1. initially bare Nb(110), after adsorbing 13.0 I per nm², 0.92 nm² cell: r2SCAN+rVV10 (remark: a rebuilt layer, which a real surface needn't reach; from a provisional projection) mean I-Nb ICOHP (added I bonded to 3 Nb) -1.94 eV, mean I-Nb bond order ICOBI (added I bonded to 3 Nb) 0.37
2. α-AlF3 (11-20) surface, reaction Al(NH3)2* + 3 F* → Al vacancy + AlF3(NH3)2(g) at a top Al atom (originally bonded to 5 F), simulation cell with a 1.39 nm² cross-section parallel to the surface: HSE06-D3(BJ)//r2SCAN+rVV10 (remark: not checked against measurements; a state may be metastable) desorption energy of the etch product 4.72 eV
3. diamond-cubic germanium (#227), Mo(Ge) defect, global-minimum configuration found for each charge state: DD-r2SCAN isotropic principal value of the elastic dipole (positive if it expands the crystal) (charge 0) 2.4 eV
4. bare a-InGaZnO4 (amorphous InGaZnO4) surface, band of the antisymmetric C-H stretch of CH3 bonded to Al (4 modes per cell) at the reacting site before the step AlMe2* → AlMe* + Me* (earlier: AlMe3 monomer dissociates at its bond to Me), cell covering 1.2 square nanometres: DFT (PBEsol) (remark: such values missed their lab check in r2SCAN+rVV10; one small patch, and a learned potential made the glass) harmonic wavenumber (intensity-weighted mean) 3009 cm-1
5. α-cristobalite SiO2(101) surface with 2.4 OSi(CH3)3 and 2.4 OH groups per nm², C atom (in CH2O; bonded to 2 H and O, and to C of the surface) of reacted HCHO (turned into C2H5O (with CH3 from the slab, on Si)), surface concentration Γ = 0.61 nm⁻²: HSE06 ΔSCF on r2SCAN+rVV10 geometries (remark: its lab check passed, but had no case like this; one of several forms of this termination; other products may be lower) core-level C 1s binding energy (from the vacuum level of the adsorbate-free surface, calibrated to one measured line) 291.49 eV
6. t-Hf0.5Zr0.5O2:Al (P42/nmc) with 6.25% Al on the cation sublattice and 1.56% charge-compensating V_O on the O sublattice, lattice-matched to the polar phase's (001) plane under +1% biaxial strain, own minimum-energy orientation, cation disorder from a single Hf15Zr15Al2O63 SQS: r2SCAN+rVV10 (remark: this method missed its lab check; the tetragonal cell is distorted, and is tetragonal only on average) energy relative to the polar Pca21 film 8.9 meV per formula unit
7. amorphous In-Ga-Zn-O (In:Ga:Zn = 1:3:2), 12 In atoms, defect-free, melt-quenched sample 6: r2SCAN meta-GGA (remark: such values missed their lab check, which had only other elements; a learned potential made the glass) mean size of the quadrupole coupling C_Q of ¹¹⁵In (over all) 212 MHz, mean size of the quadrupole coupling C_Q of ¹¹⁵In (over the 6 bonded to 5 O) 256 MHz, mean size of the quadrupole coupling C_Q of ¹¹⁵In (over the 6 bonded to 6 O) 168 MHz
8. exchange reaction TaH(CH3O)4(g) + SiH4(g) → TaH2(CH3O)3(g) + SiH3OCH3(g): transition-state theory with Eckart tunneling on PW6B95-D3(BJ)//ωB97X-D3(BJ) (remark: not checked against measurements) log10 of the rate constant in cm³ molecule⁻¹ s⁻¹ (100 °C, high-pressure limit) -18.6, log10 of the rate constant in cm³ molecule⁻¹ s⁻¹ (200 °C, high-pressure limit) -17.6, log10 of the rate constant in cm³ molecule⁻¹ s⁻¹ (300 °C, high-pressure limit) -17.0, log10 of the rate constant in cm³ molecule⁻¹ s⁻¹ (400 °C, high-pressure limit) -16.5
9. 4H-silicon carbide, Cl(C)-C(Si) complex, 4H polytype, charge 0, spin 1/2, on the hexagonal site of C and the quasi-cubic site of Si, about Cs symmetry, nucleus: C with 4 Si at 1.83 to 1.89 Å, 1.83 Å from the atom with the most spin: PBEsol on HSE06 geometries isotropic ¹³C hyperfine coupling a 25.7 MHz, axial ¹³C hyperfine coupling b (A∥ = a + 2b) 1.76 MHz, net spin on the atom (in its Voronoi cell) 0.030 electrons
10. amorphous In-Zn oxide (In:Zn = 1:1), O atom (bonded to 2 In and 2 Zn; 3.73 Å from the defect) at interstitial H (charge -1; as a hydroxyl; nearest metals Zn at 2.3 Å, Zn at 2.5 Å, In at 2.8 Å, Zn at 3.3 Å and In at 3.3 Å): HSE06 on r2SCAN geometries (remark: such values missed their lab check; a learned potential made the glass; it may ionize in a larger cell; metals trap two of the electrons, and in HSE06 such forms are almost never as stable as charge +1) quadrupole coupling C_Q of ¹⁷O -3.34 MHz
11. wurtzite aluminum nitride, Ca(Al) defect, charge +1, spin 1, about Cs symmetry, nucleus: N with 4 Al at 1.86 to 1.91 Å, 2.8 Å from the atom with the most spin, mean of 2 alike: r2SCAN on HSE06 geometries quadrupole coupling eQVzz/h of ¹⁴N -0.12 MHz, net spin on the atom (in its Voronoi cell) 0.066 electrons
12. a single N adatom on Os(0001): r2SCAN+rVV10 (remark: this method missed its lab check on barriers) hopping diffusion barrier in the easiest direction 1.039 eV
13. Si(100)-(2×1) slab, one OH plus one H per dimer, every OH on the same row side, etch step (*Si)2(*SiH)Si(OH) + HF(g) + HF(g) → (*Si)2SiF(OH) + *SiH2 + HF(g) (HF breaking the Si-Si dimer bond, with a second HF as the proton's relay), simulation cell with a 1.18 nm² cross-section parallel to the surface: transition-state theory on ωB97M-V//r2SCAN+rVV10 with a CCSD(T) cluster correction (remark: r2SCAN+rVV10 missed its lab check on barriers; a higher saddle may lie on the way; the surface is metastable, as it has a lower form) log10 of the rate constant of crossing the barrier in s⁻¹ (from the adsorbed state, 25 °C) -22.2, log10 of the rate constant of crossing the barrier in s⁻¹ (from the adsorbed state, 250 °C) -6.8, log10 of the rate constant of crossing the barrier in s⁻¹ (from the adsorbed state, 600 °C) 1.5
14. cubic Pt (platinum) (#225), freestanding 1.13 nm thick membrane with (111) surface orientation, made, 5 atomic planes, ordered array of 7.5 O adatoms per nm² on the upper surface: DFT (PBEsol) density of states at the Fermi level (per atom of the conductor) 1.75 states/(eV atom)
15. V substituting for Ta in amorphous Ir45Ta55, average over sites: PBEsol on r2SCAN geometries (remark: not checked against measurements; a learned potential made the glass; only 2 sites gave a value; sites were chosen for an easy hop of the host's atom) binding energy to a neighbouring Ta vacancy (positive if they attract) -0.65 eV, barrier to hop into a neighbouring Ta vacancy 0.73 eV
16. ZrSiO4 (I41/amd), La on Zr's site next to a vacancy of O, charge +2, spin 1/2, about C1 symmetry, nucleus: O with 1 Si at 1.60 Å, 1 Zr at 2.15 Å and 1 La at 2.44 Å, 2.43 Å from the atom with the most spin: PBEsol on HSE06 geometries (remark: the defect's images may have set the spin's place) isotropic ¹⁷O hyperfine coupling a -2.94 MHz, axial ¹⁷O hyperfine coupling b (A∥ = a + 2b) -17.7 MHz, quadrupole coupling eQVzz/h of ¹⁷O 3.40 MHz, net spin on the atom (in its Voronoi cell) 0.107 electrons
17. reaction Ru(C6H6)(chd)* → Ru(chd)* + C6H6* on Ru(10-15) precovered with 1.2 chd per nm², 1.69 nm² cell, chd: 1,3-cyclohexadiene: harmonic transition-state theory on r2SCAN+rVV10//rev-vdW-DF2 (remark: the same calculation in rev-vdW-DF2 missed its lab check on clean surfaces' barriers; DFT didn't follow the whole path; may be too fast, as any rise to the separated fragments isn't counted) log10 of the reaction probability per collision from the gas (300 °C, if the layer doesn't block it) 0.0
18. Au self-diffusion along the Σ5 (001) twist grain boundary in fcc Au: DFT (PBEsol) (remark: the same calculation in r2SCAN missed its lab check; may depend on the cell's width) formation energy of the Au self-interstitial 0.70 eV
19. amorphous In-Ga-Zn oxide (In:Ga:Zn = 1:3:6), Zn atom (neighbours O at 1.93, 1.95, 2.02, 2.25 and 2.32 Å; nearest metal Ga at 2.99 Å; 5.19 Å from the defect) at an O vacancy holding one H (charge 0; as H on metal; the missing O was bonded to 2 Ga and 2 Zn; nearest metals Ga at 1.8 Å, Ga at 2.1 Å, Zn at 2.5 Å, Zn at 2.9 Å and Zn at 2.9 Å): HSE06 on r2SCAN geometries (remark: a learned potential made the glass; this form is never the stable one in HSE06) net s spin on the atom (in its PAW sphere) 0.003 electrons, net p spin on the atom (in its PAW sphere) 0.002 electrons, net d spin on the atom (in its PAW sphere) 0.001 electrons
20. cubic Zn4SeS3 (#215), Pd(i) defect, alloy with an ordered atomic arrangement: r2SCAN meta-GGA Bader charge of the Pd atom (defect charge +1) 0.17 e, Bader charge of the Pd atom (defect charge 0) -0.13 e
21. amorphous Zn2SiO4, reaction Zn-O + H2 → Zn-H + H-O of one molecule with one Zn-O bond, at one 3.4 Å bond picked for a low transition state, with the attacked Zn bonded to 3 O, and the leaving O to 1 Si and 1 Zn at angles of 107° and 120° to the bond: transition-state theory on r2SCAN+rVV10 (remark: not checked against measurements; a learned potential made the glass; other bonds change too; reducing the cations instead may be far more favourable; the attacked bond doesn't fully break; no tunnelling or back reaction) log10 of the prefactor in s⁻¹ (including the zero-point term, 25 °C) 12.6, log10 of the prefactor in s⁻¹ (including the zero-point term, 400 °C) 12.3, log10 of the prefactor in s⁻¹ (including the zero-point term, 900 °C) 12.1
22. AlI3 adsorbed on Al/Ni-terminated NiAl(110) precovered with 3.2 CH2CHCH2 per nm², 0.94 nm² cell: optB88-vdW//rev-vdW-DF2 (remark: the same calculation in rev-vdW-DF2 missed its lab check on clean surfaces; the layer rearranges into a higher form than its reference, and a lower one may exist; it may split as it lands) change in adsorption energy from the clean surface (positive if weaker) 0.35 eV
23. the reaction Mo(CH2CHCHCH2)3* → Mo(CH2CHCHCH2)2(CH2CHCCH2)* + H* on Mo(110) precovered with 11.4 O per nm², 1.75 nm² cell: optB88-vdW//rev-vdW-DF2 (remark: the same calculation in rev-vdW-DF2 missed its lab check on clean surfaces' barriers; the layer has a lower arrangement that the search missed; the barrier may be far too high, as the path may not begin at the reactant's lowest pose; the layer rearranges into a higher form than its reference, and a lower one may exist) activation barrier from the adsorbed reactant 1.40 eV
24. monoclinic gallium oxide, Ce(Ga) defect, octahedrally coordinated Ga site, q = +1: r2SCAN meta-GGA distance from Ce to O (the 3 nearest O) 2.15 Å, stretching force constant between Ce and O (the 3 nearest O) 9.4 eV/Å², distance from Ce to O (the 4th nearest O) 2.27 Å, stretching force constant between Ce and O (the 4th nearest O) 5.8 eV/Å², distance from Ce to O (the 5th to 6th nearest O) 2.32 Å, stretching force constant between Ce and O (the 5th to 6th nearest O) 4.5 eV/Å²
25. single Co adatom on Cu(100) with Ir in a quarter of its top layer: transition-state theory on RPBE with r2SCAN+rVV10's prefactor (remark: not checked against measurements; the adatom is partly embedded, or the surface buckles under it; probably depends on the cell's size; the added element's arrangement is assumed; the prefactor is assumed, and may be tenfold off) rate per path of exchange with a surface atom (25 °C) 8.4e+06 s⁻¹, rate per path of exchange with a surface atom (100 °C) 1.2e+08 s⁻¹, rate per path of exchange with a surface atom (250 °C) 2.4e+09 s⁻¹, rate per path of exchange with a surface atom (400 °C) 1.3e+10 s⁻¹
26. otherwise H-terminated diamond (110) surface, reaction H(g) + SiH2Cl* → SiH2* + HCl(g) (abstraction by a radical) at a surface C atom, with an H-terminated C neighbour, 1.07 nm² supercell: ωB97M-V//r2SCAN+rVV10 with a CCSD(T) cluster correction (remark: not checked against measurements) adsorption energy before reaction (negative if bound) 0.00 eV, reaction energy (from the separated reactants to the separated products) 0.07 eV, reaction energy (from the separated reactants to the adsorbed products, before desorption) -0.11 eV, desorption energy of the gaseous product 0.18 eV
27. pristine Ta(110), ordered monolayer of the phosphonic acid C6H2F5O3P (R-PO(OH)2 → RPO3H* + ½ H2, R = pentafluorophenyl), coverage 4.35 molecules nm⁻², 2 per surface cell: rev-vdW-DF2 (remark: this kind of calculation missed its lab check; such changes were mostly too negative) change in work function on coating -1.13 eV
28. Pca2₁ ZrO2 with 6.25% Sc on cation sites and 3.12% H on anion sites, fully relaxed, one Zr30Sc2O62H2 special quasirandom structure (SQS), single-domain, x_1 along the long axis and x_3 along P, with P referenced to fluorite: DFT-LDA (remark: not checked against measurements) piezoelectric constant e33 -1.61 C/m², piezoelectric constant e31 -1.07 C/m², piezoelectric constant e32 -1.61 C/m², piezoelectric constant e15 -0.17 C/m², piezoelectric constant e24 0.69 C/m²
29. tetragonal Mo2N (dimolybdenum nitride) (#141), chromium hopping between interstitial positions: r2SCAN meta-GGA Bader charge of Cr (at the transition state) 0.16 e, magnetic moment of Cr (at the transition state) 0 μB, relaxation volume (at the transition state) 15.1 Å³, shortest Cr-N distance (at the transition state) 2.13 Å, shortest Cr-Mo distance (at the transition state) 2.20 Å
30. a-InGaO (In:Ga = 1:5), O atom (neighbours Ga at 1.82 Å (which has 4 O), Ga at 1.96 Å (5 O), In at 2.04 Å (5 O)), undefected host, quenched structure no. 3, broadening width 1 eV, energies corrected to reproduce the experimental peak in ZnO: r2SCAN with half a core hole (remark: not checked against measurements; a learned potential made the glass) peak cross-section of the O K-edge absorption (1st of 3 peaks) 0.91 Mb, peak cross-section of the O K-edge absorption (2nd of 3 peaks) 0.77 Mb, peak cross-section of the O K-edge absorption (3rd of 3 peaks) 1.09 Mb
31. corundum (alumina), Na(Al) defect, charge +1, spin 3/2, about C3 symmetry, nucleus: O with 3 Al at 1.86 to 1.96 Å and 1 Na at 2.12 Å, with the most spin, mean of 3 alike: r2SCAN on HSE06 geometries (remark: the ground state is unsure; in a test radical the isotropic part was over 25% off the all-electron value) isotropic ¹⁷O hyperfine coupling a -26.1 MHz, axial ¹⁷O hyperfine coupling b (A∥ = a + 2b) -30.4 MHz
32. ferroelectric orthorhombic hafnium oxide, Ta(Hf)-La(Hf) complex, charge +1, spin 1/2, about C1 symmetry, nucleus: Hf with 7 O at 2.02 to 2.24 Å, 2.09 Å from the atom with the most spin: HSE06 hybrid DFT (remark: a lower, rearranged state exists; the electron may be partly the host's own) net spin on the atom (in its Voronoi cell) -0.013 electrons, net s spin on the atom (in its PAW sphere) -0.001 electrons, net d spin on the atom (in its PAW sphere) -0.012 electrons